DFT results

We ran DFT-PBEsol on wurtzite aluminum antimonide and found that its formation enthalpy is -0.11 eV per atom. As measured, AlSb (zincblende, F-43m) has a formation enthalpy of -50.2 kJ/mol (300 K).
We ran AM05 on aluminum diboride (AlB2) (P6/mmm) (remark: doubtful: it includes the strain energy of another functional's geometry) and found that its formation enthalpy is -0.07 eV per atom. As measured, it has a formation enthalpy of -66.94 kJ/mol (298 K).
When Na2MgSeS (I212121) is calculated with LAK (remark: doubtful: the cell isn't fully relaxed), the formation enthalpy is -1.31 eV per atom.
We ran PBE+D3(BJ) on W3MoS6Te2 (Pm) and found that its formation enthalpy is -0.72 eV per atom.